Simulation summary

Ca₃AlP₃ [No. 62], at 600 K by r²SCAN -> cubic-to-harmonic force ratio in percent at classical thermal displacements 26, 100 × τ_4ph⁻¹/τ_total⁻¹ for heat-carrying modes 11, percentage of lattice thermal conductivity from wave-like tunnelling 22
CoAsO₄ [No. 109], at 600 K by r2SCAN+U -> cubic-to-harmonic force ratio in percent at classical thermal displacements 15, 100 × τ_4ph⁻¹/τ_total⁻¹ for heat-carrying modes 10, percentage of lattice thermal conductivity from wave-like tunnelling 4
Ba₂LaAg₅S₆ [No. 12], at 300 K by r²SCAN -> cubic-to-harmonic force ratio in percent at classical thermal displacements 25, 100 × τ_4ph⁻¹/τ_total⁻¹ for heat-carrying modes 20, percentage of lattice thermal conductivity from wave-like tunnelling 29
CaZrRuO₆ [No. 163], at 300 K by r²SCAN -> cubic-to-harmonic force ratio in percent at classical thermal displacements 16, 100 × τ_4ph⁻¹/τ_total⁻¹ for heat-carrying modes 15, percentage of lattice thermal conductivity from wave-like tunnelling 15
ScInTe₃ [No. 36], at 600 K by r2SCAN+rVV10 -> cubic-to-harmonic force ratio in percent at classical thermal displacements 30, 100 × τ_4ph⁻¹/τ_total⁻¹ for heat-carrying modes 19, percentage of lattice thermal conductivity from wave-like tunnelling 8
CsFe2S3 [Cmcm], at 300 K by r2SCAN+rVV10 -> cubic-to-harmonic force ratio in percent at classical thermal displacements 20, 100 × τ_4ph⁻¹/τ_total⁻¹ for heat-carrying modes 12, percentage of lattice thermal conductivity from wave-like tunnelling 4
CaZnO₂ [No. 33], at 300 K by r²SCAN -> cubic-to-harmonic force ratio in percent at classical thermal displacements 22, 100 × τ_4ph⁻¹/τ_total⁻¹ for heat-carrying modes 10, percentage of lattice thermal conductivity from wave-like tunnelling 7
MoO(PO4) [Cc], at 300 K by r2SCAN+U -> cubic-to-harmonic force ratio in percent at classical thermal displacements 13, 100 × τ_4ph⁻¹/τ_total⁻¹ for heat-carrying modes 16, percentage of lattice thermal conductivity from wave-like tunnelling 5
half-Heusler LuNiSb [F-43m], at 600 K by r²SCAN -> cubic-to-harmonic force ratio in percent at classical thermal displacements 19, 100 × τ_4ph⁻¹/τ_total⁻¹ for heat-carrying modes 10, percentage of lattice thermal conductivity from wave-like tunnelling 1
Ca₆ZrS₈ [No. 225], at 300 K by r²SCAN -> cubic-to-harmonic force ratio in percent at classical thermal displacements 18, 100 × τ_4ph⁻¹/τ_total⁻¹ for heat-carrying modes 7, percentage of lattice thermal conductivity from wave-like tunnelling 7
CaZrS₃ [No. 62], at 600 K by r²SCAN -> cubic-to-harmonic force ratio in percent at classical thermal displacements 24, 100 × τ_4ph⁻¹/τ_total⁻¹ for heat-carrying modes 14, percentage of lattice thermal conductivity from wave-like tunnelling 27
Mn₄P₆ON₁₂ [No. 217], at 600 K by r²SCAN -> cubic-to-harmonic force ratio in percent at classical thermal displacements 16, 100 × τ_4ph⁻¹/τ_total⁻¹ for heat-carrying modes 8, percentage of lattice thermal conductivity from wave-like tunnelling 5
alpha-Hf₂O(PO₄)₂ [No. 12], at 600 K by r²SCAN -> cubic-to-harmonic force ratio in percent at classical thermal displacements 18, 100 × τ_4ph⁻¹/τ_total⁻¹ for heat-carrying modes 25, percentage of lattice thermal conductivity from wave-like tunnelling 17
SrZrTeO₆ [No. 163], at 600 K by r²SCAN -> cubic-to-harmonic force ratio in percent at classical thermal displacements 19, 100 × τ_4ph⁻¹/τ_total⁻¹ for heat-carrying modes 10, percentage of lattice thermal conductivity from wave-like tunnelling 14
RuSiP₃O₁₁ [No. 167], at 600 K by r²SCAN -> cubic-to-harmonic force ratio in percent at classical thermal displacements 18, 100 × τ_4ph⁻¹/τ_total⁻¹ for heat-carrying modes 20, percentage of lattice thermal conductivity from wave-like tunnelling 31
CsGdTe₄ [No. 125], at 300 K by r2SCAN+rVV10 -> cubic-to-harmonic force ratio in percent at classical thermal displacements 22, 100 × τ_4ph⁻¹/τ_total⁻¹ for heat-carrying modes 7, percentage of lattice thermal conductivity from wave-like tunnelling 8
CaV(BO₃)₂ [No. 2], at 600 K by r2SCAN+U -> cubic-to-harmonic force ratio in percent at classical thermal displacements 20, 100 × τ_4ph⁻¹/τ_total⁻¹ for heat-carrying modes 9, percentage of lattice thermal conductivity from wave-like tunnelling 14
La3InS6 [P21212], at 600 K by r²SCAN -> cubic-to-harmonic force ratio in percent at classical thermal displacements 25, 100 × τ_4ph⁻¹/τ_total⁻¹ for heat-carrying modes 10, percentage of lattice thermal conductivity from wave-like tunnelling 38
CsNdTe₂ [No. 166], at 300 K by r2SCAN+rVV10 -> cubic-to-harmonic force ratio in percent at classical thermal displacements 23, 100 × τ_4ph⁻¹/τ_total⁻¹ for heat-carrying modes 10, percentage of lattice thermal conductivity from wave-like tunnelling 3
CaAl2Sb2O7 [R32], at 600 K by r²SCAN -> cubic-to-harmonic force ratio in percent at classical thermal displacements 23, 100 × τ_4ph⁻¹/τ_total⁻¹ for heat-carrying modes 14, percentage of lattice thermal conductivity from wave-like tunnelling 13
omega-Hf, at 300 K by r²SCAN -> cubic-to-harmonic force ratio in percent at classical thermal displacements 13, 100 × τ_4ph⁻¹/τ_total⁻¹ for heat-carrying modes 12, percentage of lattice thermal conductivity from wave-like tunnelling 1
Ba₂InGaSe₅ [No. 36], at 300 K by r2SCAN+rVV10 -> cubic-to-harmonic force ratio in percent at classical thermal displacements 21, 100 × τ_4ph⁻¹/τ_total⁻¹ for heat-carrying modes 15, percentage of lattice thermal conductivity from wave-like tunnelling 22
As₂Te₅ [No. 12], at 300 K by r2SCAN+rVV10 -> cubic-to-harmonic force ratio in percent at classical thermal displacements 20, 100 × τ_4ph⁻¹/τ_total⁻¹ for heat-carrying modes 13, percentage of lattice thermal conductivity from wave-like tunnelling 6
AuAsSe [No. 8], at 600 K by r2SCAN+rVV10 -> cubic-to-harmonic force ratio in percent at classical thermal displacements 26, 100 × τ_4ph⁻¹/τ_total⁻¹ for heat-carrying modes 18, percentage of lattice thermal conductivity from wave-like tunnelling 1